An O atom (bonded to 2 Si at 1.64 Å with an angle of 130°; 3.6 Å from the defect's centre; 1.2 Å into the amorphous SiO2 from the interface) at a Si dangling bond (backed by three Si, a model of the Pb1 centre) (charge 0; spin moment 1 μB; 0.8 Å into the Si from the interface) in a stack of atomistic model 4 of SiO2 on the (001) surface of silicon was studied in PBEsol ΔSCF on HSE06 geometries (remark: atoms' shifts narrowly missed their lab check; one small model of the interface; the mean of any spin-split line), where its O 1s core-level shift (CLS) referenced to the same atom in the defect-free cell equals -0.03 eV. Within PBEsol ΔSCF on r2SCAN+rVV10 geometries, an O atom (in C5H7O2; bonded to C, and to Zr of the surface) of reacted acetylacetone (enol) (split into C5H7O2 (on Zr) and H (on O)) on hydroxylated monoclinic ZrO2(-111), with 4.5 bridging OH per nm² (coverage 0.75 per nm²) (remark: not checked against measurements; other products may be lower) is found to have an O 1s BE shift (ref. C-bonded O in Hacac gas) of -1.03 eV. An added O atom (bonded to 1 O at 1.42 Å and 1 Si at 1.68 Å with an angle of 105°; 1.3 Å into the amorphous SiO2 from the interface) at interstitial O (charge 0; 1.3 Å into the amorphous SiO2 from the interface) in a stack of o-HfO2(100)/a-SiO2 heterostructure was studied in r2SCAN ΔSCF on HSE06 geometries (remark: atoms' shifts narrowly missed their lab check; one small model of the interface; a final state kept from drawing electrons into an empty level; includes this model's interface dipole), where its core-level O 1s binding-energy shift (relative to the mean line inside the orthorhombic HfO2 without the defect) equals 2.67 eV. Within HSE06 ΔSCF on r2SCAN geometries, an O atom (of a hydroxyl; neighbours In at 2.17 Å (which has 6 O), In at 2.26 Å (5 O), In at 2.46 Å (6 O); H at 0.988 Å; 0.99 Å from the defect) at interstitial H (charge -1; as a hydroxyl; nearest metals Zn at 2.5 Å, In at 2.6 Å, In at 2.6 Å, Zn at 2.9 Å and Ga at 3.0 Å) in amorphous indium gallium zinc oxide with an atomic ratio of In:Ga:Zn = 2:2:1 (remark: a learned potential made the glass; metals trap two of the electrons, and in HSE06 such forms are almost never as stable as charge +1; includes a lasting rearrangement of the glass; without the cell's charged background, about 0.2 eV higher per unit of positive charge) is found to have an O 1s XPS binding energy shift vs. the mean over O atoms in the defect-free film of 0.80 eV. Within HSE06 ΔSCF on r2SCAN geometries, an O atom (neighbours Ga at 1.90 Å (which has 4 O), In at 2.12 Å (5 O), In at 2.30 Å (5 O), In at 2.59 Å (6 O); 3.93 Å from the defect) at an O vacancy (charge +2; the missing O was bonded to 1 In, 1 Ga and 1 Zn; nearest metals In at 2.2 Å, Ga at 2.4 Å, Zn at 2.7 Å, Zn at 2.8 Å and In at 3.2 Å) in amorphous-phase InGaZnO4 (remark: not checked against measurements; a learned potential made the glass; without the cell's charged background, about 0.2 eV higher per unit of positive charge) is found to have an O 1s XPS binding energy shift vs. the mean over O atoms in the defect-free film of 0.47 eV. Within HSE06 ΔSCF on r2SCAN+rVV10 geometries, an O atom (bonded to H and C, and to Ti of the surface) of intact adsorbed iPrOH on hydroxylated (001) face of anatase-phase TiO2 bearing 4.7 terminal OH groups per square nanometer (θ = 0.78 nm⁻²) (remark: not checked against measurements; the real surface's full reconstruction is left out) is found to have a core-level O 1s binding-energy shift (relative to O bonded to H and C in gaseous iPrOH) of 0.38 eV. Within r2SCAN ΔSCF on HSE06 geometries, an O atom (bonded to 2 Si at 1.62 to 1.65 Å with an angle of 139°; 3.3 Å from the defect's centre; 0.6 Å into the amorphous SiO2 from the Si/SiO2 interface at the channel's lower face) at a Si dangling bond (backed by three Si, a centre of the Pb family) (charge 0; spin moment 1 μB; 0.9 Å into the Si from the Si/SiO2 interface at the channel's lower face) in a stack of HfO2/SiO2 on Si(110) (remark: atoms' shifts narrowly missed their lab check; one small model of the interface; the mean of any spin-split line) is found to have an O 1s core-level shift (CLS) referenced to the mean binding energy within the a-SiO2 on the channel's upper side in the absence of the defect of -0.79 eV. Within r2SCAN ΔSCF on HSE06 geometries, an O atom (bonded to 2 Al at 1.81 to 1.92 Å and 2 Zn at 1.99 to 2.08 Å; 3.0 Å from the defect's centre; 0.2 Å into the amorphous Al2O3 from the interface) at C on O's site with added H (charge -1; 1.6 Å into the amorphous InGaZn4O7 from the interface) in a stack of a-Al2O3/a-InGaZn4O7 stack (remark: atoms' shifts narrowly missed their lab check; one small model of the interface; a lower structure may be missing; includes this model's interface dipole) is found to have an O 1s core-electron binding energy shift (ΔCEBE), zeroed at the interior average of the amorphous InGaZn4O7 film without the defect of -0.01 eV. An O atom (neighbours Zn at 1.97 Å (which has 3 O), In at 2.08 Å (5 O), In at 2.11 Å (5 O), Zn at 2.30 Å (5 O); 2.43 Å from the defect) at an O vacancy holding one H (charge +1; as H on metal; the missing O was bonded to 1 In and 3 Zn; nearest metals Zn at 1.9 Å, Zn at 2.0 Å, Zn at 2.1 Å, Zn at 2.7 Å and In at 3.0 Å) in a-InZnO (In:Zn = 1:1) was studied in r2SCAN ΔSCF (remark: not checked against measurements; a learned potential made the glass; includes a lasting rearrangement of the glass; without the cell's charged background, about 0.2 eV higher per unit of positive charge), where its O 1s XPS binding energy shift vs. the mean over O atoms in the defect-free film equals 0.32 eV. Within r2SCAN ΔSCF, an O atom (neighbours Zn at 1.89 Å (which has 4 O), Zn at 1.96 Å (4 O), In at 2.05 Å (4 O), In at 2.62 Å (6 O); 1.84 Å from the defect) at an O vacancy (charge +2; the missing O was bonded to 2 In, 1 Ga and 1 Zn; nearest metals Zn at 2.0 Å, In at 2.2 Å, Ga at 2.3 Å, In at 2.6 Å and Zn at 3.1 Å) in amorphous In-Ga-Zn oxide (In:Ga:Zn = 4:2:3) (remark: not checked against measurements; a learned potential made the glass; without the cell's charged background, about 0.2 eV higher per unit of positive charge) is found to have an O 1s XPS binding energy shift vs. the mean over O atoms in the defect-free film of 0.55 eV. Zr replacing Hf neighboring interstitial H in monoclinic HfO2 (space group P21/c) (charge -1, atom: O with 3 Hf at 2.09 to 2.29 Å and 1 Zr at 2.26 Å, 2.2 Å from the defect) was studied in HSE06 ΔSCF on r2SCAN geometries (remark: such values missed their lab check), where its O 1s core-level shift relative to the same site in the perfect crystal equals -0.59 eV and its O 1s XPS chemical shift vs. the mean of all oxygen sites in the defect-free crystal equals -0.33 eV. An O atom (neighbours Zn at 1.95 Å (which has 5 O), In at 2.05 Å (5 O), In at 2.05 Å (5 O); 2.61 Å from the defect) at an O vacancy holding one H (charge +1; as H on metal; the missing O was bonded to 3 In; nearest metals In at 2.0 Å, In at 2.3 Å, In at 2.5 Å, Zn at 3.6 Å and In at 3.7 Å) in amorphous In-Ga-Zn oxide (In:Ga:Zn = 3:1:2) was studied in LAK ΔSCF on r2SCAN geometries (remark: not checked against measurements; a learned potential made the glass; without the cell's charged background, about 0.2 eV higher per unit of positive charge), where its O 1s XPS binding energy shift vs. the mean over O atoms in the defect-free film equals -0.86 eV. Within HSE06 ΔSCF on r2SCAN geometries, Mg replacing Ge in α-quartz GeO2 (charge -2, atom: O with 1 Ge at 1.69 Å and 1 Mg at 1.93 Å, 1.9 Å from the defect) (remark: such values missed their lab check) is found to have a change in oxygen 1s binding energy from its perfect-crystal value of -3.27 eV. An O atom (in C9H9O3Ru; bonded to C; O-C 1.17 Å; one of 2 alike) of the adsorbed product of the step Ru(dmbd)(CO)3 → C9H9O3Ru* + H* (Ru(dmbd)(CO)3 dissociates at a C-H bond of one of the diene's methyls; dmbd = 2,3-dimethylbutadiene) on bare Pt(111) (coverage 0.94 per nm²) was studied in PBEsol ΔSCF on r2SCAN+rVV10 geometries (remark: not checked against measurements; the program warned about the relaxation's electronic state; the product may have lower forms), where its EB(O 1s) + φ(adsorbate-free surface) − EB(O 1s of gaseous Ru(dmbd)(CO)3, site bonded to C) equals -2.14 eV. An O atom (of a hydroxyl; neighbours In at 2.09 Å (which has 5 O), In at 2.19 Å (6 O); H at 0.985 Å; 0.98 Å from the defect) at interstitial H (charge +1; as a hydroxyl; nearest metals In at 2.5 Å, In at 2.7 Å, In at 2.7 Å, In at 2.9 Å and Ga at 2.9 Å) in amorphous In-Ga-Zn oxide (In:Ga:Zn = 3:2:1) was studied in LAK ΔSCF on r2SCAN geometries (remark: a learned potential made the glass; without the cell's charged background, about 0.2 eV higher per unit of positive charge), where its O 1s XPS binding energy shift vs. the mean over O atoms in the defect-free film equals 1.44 eV. Ta replacing Sn neighboring a Sn-site vacancy in rutile SnO2 (charge -3, atom: O with 1 Ta at 1.83 Å and 1 Sn at 1.99 Å, 1.8 Å from the defect) was studied in r2SCAN ΔSCF (remark: such values missed their lab check), where its change in oxygen 1s binding energy from its perfect-crystal value equals -1.54 eV, its initial-state component of the oxygen 1s XPS chemical shift, referenced to the defect-free host equals -1.46 eV and its core-hole screening component of the oxygen 1s XPS chemical shift vs. the defect-free crystal equals -0.08 eV.